DFT results

DFT-PBEsol run on Y2AuP3 (P-6m2) finished: density ρ = 6.300 g cm⁻³, mean nearest-neighbour (NN) spacing = 2.696 angstrom, cell length a = 3.877 angstrom, unit-cell parameter c = 9.470 angstrom, ⟨d⟩ from the Au site to its 6 NNs = 2.583 angstrom